{"compound": "Ba3AlSnF5", "space_group": "R-3m", "method": "DFT (r2SCAN)", "energy of formation [eV per atom]": -3.2}